DFT results

Crystal	System	Method	Remark	Defect-induced Si 2p BE shift without final-state effects (mean of 2 atoms 3.7 Å from the defect center) [eV]	Defect-induced initial-state Si 2p CLS of a single atom at 3.8 Å from the centre of the defect [eV]	Defect-induced Ge 2p BE shift without final-state effects (mean of 2 atoms 3.9 Å from the defect center) [eV]	Defect-induced Si 2p BE shift without final-state effects (mean of 3 atoms 3.9 Å from the defect center) [eV]	Defect-induced initial-state Si 2p CLS of a single atom at 4.4 Å from the centre of the defect [eV]
fully strained Si0.5Ge0.5 on Si(001)	Ge vacancy (charge -2; 2.1 Å into the Si0.5Ge0.5 from the interface; nearest its centre are Si at 1.1 Å, Si at 2.1 Å and Ge at 2.1 Å) in a stack	PBEsol on HSE06 geometries	atoms' shifts narrowly missed their lab check; one small model of the interface	-0.28	-0.48	-0.47	-0.52	-0.35